r²SCAN run on HfTa4C5 in I4/mmm, (001) surface, 11.2 Å film finished: surface energy per unit area = 1.73 J m⁻²
GGA-PBEsol run on monoclinic Zr5C3Sn2 in C2/m, S atom occupying a C lattice site (site 2 of 2), on 1 of 9 sublattice sites finished: DOS within ~0.4 eV of EF = 0.370 states/eV per atom
r²SCAN run on hexagonal TaW2MoP4 in P-6m2 finished: DOS within ~0.4 eV of EF = 0.385 states/eV per atom
r²SCAN run on cubic NaLi3Ca4Tl4Sn4 in P-43m finished: formation energy per atom = -0.45 eV/atom
GGA-PBEsol run on BaCaSn, (001)-oriented film, approximately 10 Å thick, with Pd on the outermost Ba sites finished: ⟨dNN⟩ = 2.918 Å, separation of the outermost nuclei along the surface normal = 6.554 Å, distance from a substituted site to the nearest host atom in the film = 2.722 Å
r²SCAN+D3(BJ) run on monoclinic ordered InP0.6Sb0.4 in C2, (100) face, thickness t = 19.4 Å finished: electron affinity χ = 3.51 eV
mBEEF run on V3Mo3Sn2 in R32, neutral Mo-on-Sn antisite, 32-atom cell finished: DOS within ~0.4 eV of EF = 0.619 states/eV per atom
HSE run on monoclinic Bi3GaO6 in P2_1/c, (001) face, thickness t = 4.1 Å (remark: doubtful: the cell's symmetry or starting geometry may have kept it from a lower structure) finished: calculated direct gap Eg,dir = 2.772 eV
r²SCAN run on tetragonal TiMoPd in P4/nmm finished: calculated electronic band gap = 0.00 eV
HSE06+D3(BJ) run on monoclinic NbSn2S6 in C2/m, two-dimensional (2D) nanosheet, 2 monolayers finished: DOS within ~0.2 eV of EF = 0.171 states/eV per atom
GGA-PBEsol run on triclinic Cu2Au3Sn in P1 (remark: doubtful: the cells may differ in a second way, such as a distortion that only some of them made, so their differences needn't come from the stated change) finished: V/N = 16.2 A^3/atom
r²SCAN run on tetragonal Sc4NiCu3 in P4/mmm, neutral Ni vacancy, relative to the pure elements, supercell of 32 atoms finished: energy of formation = 1.40 eV
optB88-vdW run on Hf2NbCN2 in I4mm, Ti substituting for Hf (next to 4 C and 2 N), 1 in 10 (remark: doubtful: it includes the strain energy of another functional's geometry) finished: energy of substitution = 0.13 eV
r²SCAN run on orthorhombic MoBiO4 in Pnc2, neutral Bi-on-Mo antisite defect, relative to the pure elements, supercell of 24 atoms finished: energy of formation = 1.83 eV
r²SCAN run on orthorhombic ScNb2B4 in Immm, (010) face, thickness t = 6.7 Å finished: ⟨dNN⟩ = 2.041 Å, film thickness (nucleus to nucleus) = 5.380 Å, closest atom–atom distance = 1.791 Å
HSE run on tetragonal ordered Ta2W2.5Mo0.5 in P4/mmm, (110) face, thickness t = 4.5 Å (remark: doubtful: it includes the strain energy of another functional's geometry) finished: surface energy per unit area = 3.34 J m⁻²
HSE run on monoclinic Y3Au4Ga2 in C2/m, (010) face, thickness t = 4.5 Å finished: DOS within ~0.2 eV of EF = 0.613 states/eV per atom
MS1 run on monoclinic SrTaNO2 in Pm, neutral O vacancy (site 2 of 6), supercell size: 30 atoms finished: net magnetic moment of the simulation cell (spin only) = 0.001 μ_B, maximum spin magnetic moment on a single atom = 0.000 μ_B
HSE run on tetragonal Sc4HfRu in P4/mmm, (110) face, thickness t = 9.0 Å finished: work function φ = 3.40 eV
HSE run on BeZn3Se4 in I-42m, (100) surface, 11.0 Å film finished: ⟨dNN⟩ = 2.283 Å, film thickness (nucleus to nucleus) = 11.59 Å, closest atom–atom distance = 2.144 Å
HISS run on tungsten difluoride dioxide (WO2F2), two-dimensional (2D) nanosheet finished: valence band maximum below the vacuum level = 11.33 eV
r²SCAN run on Hf4NbN4 in I4/m, neutral Hf-on-Nb antisite, 36-atom cell, from the pure elements finished: energy of formation = -0.42 eV
HSE run on trigonal Na3InCl6 in P-31c finished: calculated widest band gap in the vicinity of the Fermi level = 5.342 eV, calculated energy separation between the highest filled and lowest empty states = 5.342 eV
PET-MAD-S 1.6 (machine-learned potential) run on tetragonal HfRh4Ga3 in P4/mmm, neutral Rh-on-Ga antisite defect (site 1 of 3), relative to the pure elements, supercell of 32 atoms finished: energy of formation = 1.94 eV